We ran LAK on r2SCAN geometries on a Zn atom (with a share of the trapped electrons; neighbours O at 1.88 and 2.10 Å; nearest metal Ga at 2.50 Å; 1.52 Å from the defect) at an O vacancy (charge 0; the missing O was bonded to 2 In, 1 Ga and 1 Zn; nearest metals Zn at 1.5 Å, Ga at 1.6 Å, In at 2.3 Å, In at 2.6 Å and Zn at 3.8 Å) in a-InGaZnO$_4$ (low density, 5.53 g/cc) (remark: such values missed their lab check; a learned potential made the glass) and found that its quadrupole coupling C_Q of ⁶⁷Zn is -43.5 MHz and its field-gradient asymmetry η is 0.89.
We ran r2SCAN on HSE06 geometries on the C–vacancy complex (C$_\text{Si}$–Vac$_\text{Si}$) in quartz (O$_2$Si) (space group P3$_2$21) (charge -3, spin 1/2, about C1 symmetry, nucleus: Si with 4 O at 1.60 to 1.64 Å, 1.6 Å from the atom with the most spin) (remark: HSE06, which gave the structure, may spread the hole too far; the isotropic part lacks core polarization) and found that its isotropic ²⁹Si hyperfine coupling a is 32.4 MHz and its axial ²⁹Si hyperfine coupling b (A∥ = a + 2b) is -2.30 MHz.
We ran HSE06 hybrid DFT on t-HfO$_2$ (space group P42/nmc) with 6.25% Ce placed in adjacent cation planes in turn, the planes perpendicular to c of the polar phase (stress-free, Hf30Ce2O64 cell) (remark: not checked against measurements) and found that its calculated band gap (counting any defect levels) is 4.29 eV.
We ran transition-state theory on r2SCAN+rVV10 on the reaction MoO2Cl2 → MoO2Cl2* (between the inhibitors) at a full inhibitor layer of butylamine (bound by BuNH2 → C4H10N* + ½ H2; 5.9 per nm²), less one molecule per cell, on clean (110) surface of molybdenum (1.54 nm² cell, gas at 10 Pa) (remark: not checked against measurements; from a constrained structure, not a true saddle; the adsorbed precursor is ionized, so this holds only at about one per cell; the inhibitors move aside, over an unknown barrier; the top may be a constrained point on the way into the layer; with estimated vibrations) and found that its log10 of the prefactor of the reaction from the adsorbed state in s⁻¹ (400 °C) is 12.2 and its log10 of the rate constant of the reaction from the adsorbed state in s⁻¹ (400 °C) is 3.4.
We ran binary-encounter-Bethe (BEB) theory on Hartree-Fock orbitals with an ωB97M-V threshold on gaseous ZrF3(NH2) (name: amidotrifluorozirconium) (remark: not checked against measurements; Hartree-Fock's electronic state may differ from DFT's) and found that its electron-impact ionization rate coefficient (Maxwellian electrons, kT = 2 eV) is 7.9e-17 m³/s, its electron-impact ionization rate coefficient (Maxwellian electrons, kT = 3 eV) is 7.5e-16 m³/s, its electron-impact ionization rate coefficient (Maxwellian electrons, kT = 5 eV) is 6e-15 m³/s and its electron-impact ionization rate coefficient (Maxwellian electrons, kT = 10 eV) is 4e-14 m³/s.
We ran RPBE + Boltzmann transport on the Ru-Al compound Ru$_2$Al$_3$ (space group I4/mmm) (remark: the same calculation in r2SCAN missed its lab check) and found that its phonon-limited resistivity at 673 K (along a) is 18.2 μΩ cm, its phonon-limited resistivity at 673 K (along c) is 62.7 μΩ cm and its phonon-limited resistivity at 673 K (averaged over directions) is 23.8 μΩ cm.
We ran r2SCAN meta-GGA on an O atom (neighbours In at 2.10 Å (which has 5 O), In at 2.17 Å (6 O), In at 2.18 Å (4 O), In at 2.42 Å (6 O); 2.59 Å from the defect) at interstitial H (charge -1; as H on metal; nearest metals In at 1.9 Å, In at 2.0 Å, Ga at 2.8 Å, In at 3.0 Å and In at 3.1 Å) in a-InGaZnO (In:Ga:Zn = 4:1:1) (remark: such values missed their lab check; a learned potential made the glass; usually not the lowest form at this charge) and found that its quadrupole coupling C_Q of ¹⁷O is 2.71 MHz and its field-gradient asymmetry η is 0.59.
We ran HSE06 hybrid DFT on the N_O defect in a-In-Ga-Zn-O with a cation ratio of In:Ga:Zn = 2:1:2 (at an O site originally bonded to Zn at 2.03 Å, Zn at 2.08 Å, In at 2.11 Å, In at 2.25 Å, Fermi level at the conduction band minimum, against ½N2 and ½O2) (remark: a learned potential made the glass; not checked against measurements, and a related check on crystals missed; a single hole may be bound too weakly; one site in one model) and found that its formation energy (charge 0) is 4.65 eV.
We ran r2SCAN meta-GGA on an O atom (bonded to 2 Ga and 2 Zn; 2.46 Å from the defect) at an O vacancy holding one H (charge -1; as H on metal; the missing O was bonded to 3 Ga; nearest metals Ga at 1.8 Å, Ga at 2.0 Å, Ga at 2.3 Å, In at 2.8 Å and Ga at 2.9 Å) in a-InGaZnO (In:Ga:Zn = 1:4:1) (remark: such values missed their lab check; a learned potential made the glass; metals trap two of the electrons, and in HSE06 such forms are almost never as stable as charge +1; includes a lasting rearrangement of the glass) and found that its quadrupole coupling C_Q of ¹⁷O is 3.12 MHz and its field-gradient asymmetry η is 0.42.
When the adsorbate reaction H$_2$* + Cl* ⟶ HCl* + H* on the (111) surface of copper is calculated with harmonic transition-state theory on rev-vdW-DF2 (remark: this method missed its lab check on barriers), the log10 of the forward rate constant in s⁻¹ (200 °C, per site at unit coverages) is -0.1, the log10 of the forward rate constant in s⁻¹ (300 °C, per site at unit coverages) is 1.6, the log10 of the forward rate constant in s⁻¹ (400 °C, per site at unit coverages) is 2.8 and the log10 of the backward rate constant in s⁻¹ (300 °C, per site at unit coverages) is 10.0.
We ran r2SCAN + Boltzmann transport with a constant mean free path on La3Os (space group Pnma) (r2SCAN structure, axes c < a < b) (remark: this method missed its lab check; the bands' parts of the mean Hall coefficient nearly cancel, so unequal scattering could change even its sign) and found that its ordinary weak-field Hall coefficient at 295 K (negative if electron-like) (field along a) is -6.10 ×10⁻¹⁰ m³/C, its ordinary weak-field Hall coefficient at 295 K (negative if electron-like) (field along b) is -5.64 ×10⁻¹⁰ m³/C, its ordinary weak-field Hall coefficient at 295 K (negative if electron-like) (field along c) is -5.18 ×10⁻¹⁰ m³/C and its ordinary weak-field Hall coefficient at 295 K (negative if electron-like) (averaged over directions) is -5.64 ×10⁻¹⁰ m³/C.
We ran r2SCAN meta-GGA on an O atom (bonded to 1 In and 2 Ga; 2.37 Å from the defect) at an O vacancy holding two H (charge 0; as two H on metals; the missing O was bonded to 3 Ga; nearest metals Ga at 2.0 Å, Ga at 2.0 Å, Ga at 2.5 Å, Ga at 3.2 Å and Ga at 3.6 Å) in amorphous In-Ga-O with In:Ga = 1:5 (remark: not checked against measurements; a learned potential made the glass; with the core hole its sign may differ) and found that its initial-state O 1s binding-energy shift (relative to its element's mean in the defect-free film) is -0.51 eV and its initial-state O 1s binding-energy shift (relative to the same atom without the defect) is -0.19 eV.